First-principles data

transition state of the gas-phase ligand metathesis of BCl(CH3)2 with Al(CH3)3 yielding B(CH3)3 and Al(CH3)2Cl, on the S = 0 spin surface by ωB97X-D3(BJ) => magnitude of the imaginary frequency 199 cm-1, total Hirshfeld charge on the first reactant's atoms 0.13 e
transition state of the gas-phase ligand metathesis of HfF4 with SiH2I2 yielding HfF3I and SiH2FI, on the S = 0 spin surface by ωB97X-D3(BJ) => magnitude of the imaginary frequency 135 cm-1, total Hirshfeld charge on the first reactant's atoms -0.09 e
the transition state of the gas-phase abstraction Al(CH3CH(CH3)O)(CH3)2 + H → Al(CH3CH(CH3)O)(CH2)(CH3) + H2, doublet path by ωB97X-D3(BJ) => magnitude of the imaginary frequency 1443 cm-1, total Hirshfeld charge on the first reactant's atoms 0.02 e, net spin population on the first reactant's atoms 0.57
the transition state of the gas-phase protolysis HfI4 + HBr → HfBrI3 + HI, singlet path by ωB97X-D3(BJ) => magnitude of the imaginary frequency 401 cm-1, I-Br distance (additional bond between the two reactants) 3.42 Å, I-Br Mayer bond order (additional bond between the two reactants) 0.12, total Hirshfeld charge on the first reactant's atoms -0.01 e
transition state of the gas-phase ligand metathesis of MoOF4 with Al(C2H5)3 yielding MoO(C2H5)F3 and Al(C2H5)2F, reaction step 2 of 2 on the singlet potential energy surface by ωB97X-D3(BJ) => magnitude of the imaginary frequency 64 cm-1, total Hirshfeld charge on the first reactant's atoms -0.18 e
transition state of the gas-phase oxidative addition WCp2 + GeH4 → WH(GeH3)Cp2, reaction path with spin multiplicity 3 by ωB97X-D3(BJ) => magnitude of the imaginary frequency 129 cm-1, total Hirshfeld charge on the first reactant's atoms 0.17 e, net spin population on the first reactant's atoms 1.81
transition state of the gas-phase ligand metathesis of HfF4 with SiCl4 yielding HfClF3 and SiCl3F, on the S = 0 spin surface by ωB97X-D3(BJ) => magnitude of the imaginary frequency 62 cm-1, Hf-Cl distance (additional bond between the two reactants) 2.80 Å, Hf-Cl Mayer bond order (additional bond between the two reactants) 0.28, total Hirshfeld charge on the first reactant's atoms -0.12 e
the transition state of the gas-phase reaction MoO2(acac)2 + SiH3NHSiH3 → MoO(N(SiH3)2)(acac)2(OH), singlet path; second reactant: a molecular model of an imide bridge; surface modeled: silicon nitride; acac: acetylacetonate by ωB97X-D3(BJ) => magnitude of the imaginary frequency 1444 cm-1, total Hirshfeld charge on the first reactant's atoms 0.15 e
transition state of the gas-phase ligand metathesis of AlHF2 with SiH4 yielding AlH2F and SiH3F, on the S = 0 spin surface by ωB97X-D3(BJ) => magnitude of the imaginary frequency 314 cm-1, Al-Si distance (additional bond between the two reactants) 2.76 Å, Al-Si Mayer bond order (additional bond between the two reactants) 0.20, total Hirshfeld charge on the first reactant's atoms -0.05 e
transition state of the gas-phase protolysis Pt(CH3)3Cp + N2H4 → Pt(NH2NH)(CH3)3 + CpH, on the S = 0 spin surface by ωB97X-D3(BJ) => magnitude of the imaginary frequency 1213 cm-1, total Hirshfeld charge on the first reactant's atoms -0.09 e
TS for gas-phase activation of HF by Ru(C6H6) via oxidative addition to form RuH(C6H6)F, reaction path with spin multiplicity 3 by ωB97X-D3(BJ) => magnitude of the imaginary frequency 1053 cm-1, total Hirshfeld charge on the first reactant's atoms 0.24 e, net spin population on the first reactant's atoms 1.83
transition state for the gas-phase protolysis reaction BCl2I + HI → BClI2 + HCl, on the S = 0 spin surface by ωB97X-D3(BJ) => magnitude of the imaginary frequency 948 cm-1, total Hirshfeld charge on the first reactant's atoms -0.15 e
transition state for hydrolysis of the Sc-O bond of the ScF2(H2O)-OSc(OH)2(H2O) cluster model of Sc2O3 in water, 3 further explicit waters, in pure water, hydrolysis; at this point: Sc-O breaks by B3LYP-D4/C-PCM => magnitude of the imaginary frequency 68 cm-1
transition state for the abstraction channel leading to WO2Cl + GeH3Cl in the gas-phase reaction of WO2Cl2 with GeH3, doublet PES by ωB97X-D3(BJ) => magnitude of the imaginary frequency 186 cm-1, W-Ge distance (additional bond between the two reactants) 2.90 Å, W-Ge Mayer bond order (additional bond between the two reactants) 0.36, total Hirshfeld charge on the first reactant's atoms -0.28 e, net spin population on the first reactant's atoms 0.81
transition state of the gas-phase abstraction Cu(hfac)(cod) + OH → Cu(cyclo[CH2CH2CHCHCH2CHCHCH])(hfac) + H2O, doublet path; cod: 1,5-cyclooctadiene, hfac: hexafluoroacetylacetonate by ωB97X-D3(BJ) => magnitude of the imaginary frequency 1547 cm-1, Cu-O distance (additional bond between the two reactants) 1.92 Å, Cu-O Mayer bond order (additional bond between the two reactants) 0.66, total Hirshfeld charge on the first reactant's atoms 0.22 e, net spin population on the first reactant's atoms 0.88
transition state for the gas-phase protolysis reaction MoOCl4 + CH3CH2OH → MoO(CH3CH2O)Cl3 + HCl, on the S = 0 spin surface by ωB97X-D3(BJ) => magnitude of the imaginary frequency 858 cm-1, total Hirshfeld charge on the first reactant's atoms -0.09 e
transition state for the gas-phase protolysis reaction WO(CH3O)3Cl + CH3OH → WO(CH3O)4 + HCl, on the S = 0 spin surface by ωB97X-D3(BJ) => magnitude of the imaginary frequency 168 cm-1, total Hirshfeld charge on the first reactant's atoms -0.01 e
transition state of the gas-phase protolysis SiH(N(CH3)2)3 + CH3OH → SiH(N(CH3)2)2(OCH3) + HN(CH3)2, on the S = 0 spin surface by ωB97X-D3(BJ) => magnitude of the imaginary frequency 1030 cm-1, total Hirshfeld charge on the first reactant's atoms 0.09 e
transition state of the gas-phase protolysis Pt(acac)2 + (CH3)2NNH2 → Pt(CH3N(CH3)NH)(acac) + Hacac, singlet path; Hacac: acetylacetone (enol), acac: acetylacetonate by ωB97X-D3(BJ) => magnitude of the imaginary frequency 142 cm-1, Pt-H distance (additional bond between the two reactants) 2.18 Å, Pt-H Mayer bond order (additional bond between the two reactants) 0.18, total Hirshfeld charge on the first reactant's atoms 0.15 e
transition state of the gas-phase ligand metathesis of AlHCl2 with SiH4 yielding AlH2Cl and SiH3Cl, on the S = 0 spin surface by ωB97X-D3(BJ) => magnitude of the imaginary frequency 276 cm-1, Al-Si distance (additional bond between the two reactants) 2.90 Å, Al-Si Mayer bond order (additional bond between the two reactants) 0.20, total Hirshfeld charge on the first reactant's atoms -0.02 e
transition state of the gas-phase ligand exchange Ir(Me-amd)(CO)2 + SiH2Cl2 → IrCl(CO)2 + SiH2ClN(C(CH3)(NCH3))(CH3), singlet path; Me-amd: N,N'-dimethylacetamidinate by ωB97X-D3(BJ) => magnitude of the imaginary frequency 69 cm-1, total Hirshfeld charge on the first reactant's atoms 0.43 e
transition state for the gas-phase protolysis reaction MoO2BrI + HI → MoO2I2 + HBr, on the S = 0 spin surface by ωB97X-D3(BJ) => magnitude of the imaginary frequency 540 cm-1, total Hirshfeld charge on the first reactant's atoms -0.11 e
saddle point on the gas-phase ligand-exchange path from RhF6 + SiH3N(CH3)2 to Rh(N(CH3)2)F5 + SiH3F, quartet pathway by ωB97X-D3(BJ) => magnitude of the imaginary frequency 172 cm-1, total Hirshfeld charge on the first reactant's atoms -0.31 e, net spin population on the first reactant's atoms 2.01
transition state of the gas-phase ligand exchange Co(acac)2 + SiH2I2 → Co(acac)I + SiH2IOC(CH3)(CHC(CH3)(O)), quartet path, step 2 of 2; acac: acetylacetonate by ωB97X-D3(BJ) => magnitude of the imaginary frequency 29 cm-1, total Hirshfeld charge on the first reactant's atoms 0.18 e, net spin population on the first reactant's atoms 2.92
activated complex in the gas-phase addition reaction between WOF4 and HBr that gives W(OH)BrF4, on the S = 0 spin surface by ωB97X-D3(BJ) => magnitude of the imaginary frequency 1046 cm-1, total Hirshfeld charge on the first reactant's atoms -0.09 e
transition state of the gas-phase ligand exchange Si(CH3)4 + SiH3N(CH3)2 → Si(CH3)3(N(CH3)2) + SiH3CH3, on the S = 0 spin surface by ωB97X-D3(BJ) => magnitude of the imaginary frequency 230 cm-1, total Hirshfeld charge on the first reactant's atoms -0.20 e
transition state of the gas-phase ligand metathesis of ReF6 with Al(CH3)2Cl yielding ReClF5 and Al(CH3)2F, doublet channel, step 1 (of 2) by ωB97X-D3(BJ) => magnitude of the imaginary frequency 104 cm-1, total Hirshfeld charge on the first reactant's atoms 0.11 e, net spin population on the first reactant's atoms 0.98
the transition state of the gas-phase protolysis WH2Br3 + H2 → WH3Br2 + HBr, doublet path by ωB97X-D3(BJ) => magnitude of the imaginary frequency 499 cm-1, total Hirshfeld charge on the first reactant's atoms -0.05 e, net spin population on the first reactant's atoms 1.01
transition state for the gas-phase protolysis reaction Ta(CH3)3Cl2 + HBr → Ta(CH3)3BrCl + HCl, on the S = 0 spin surface by ωB97X-D3(BJ) => magnitude of the imaginary frequency 244 cm-1, total Hirshfeld charge on the first reactant's atoms 0.01 e
the transition state of the gas-phase insertion WH2Cp2 + SiHCl → WH(SiH2Cl)Cp2, singlet path by ωB97X-D3(BJ) => magnitude of the imaginary frequency 716 cm-1, total Hirshfeld charge on the first reactant's atoms 0.34 e
transition state of the gas-phase ligand exchange Ni(CH2CHCH2)Cp + SiF4 → NiCpF + SiF3CH2CHCH2, reaction step 2 of 2 on the singlet potential energy surface by ωB97X-D3(BJ) (remark: spin-contaminated) => magnitude of the imaginary frequency 55 cm-1, total Hirshfeld charge on the first reactant's atoms 0.32 e, magnitude of the net spin population on the first reactant's atoms 0.02
transition state of the gas-phase ligand metathesis of SiHCl2CH2CH3 with Zn(C2H5)2 yielding SiHCl(CH2CH3)2 and Zn(C2H5)Cl, on the S = 0 spin surface by ωB97X-D3(BJ) => magnitude of the imaginary frequency 206 cm-1, Si-Zn distance (additional bond between the two reactants) 2.68 Å, Si-Zn Mayer bond order (additional bond between the two reactants) 0.12, Cl-Zn distance (additional bond between the two reactants) 2.57 Å, Cl-Zn Mayer bond order (additional bond between the two reactants) 0.27, total Hirshfeld charge on the first reactant's atoms -0.09 e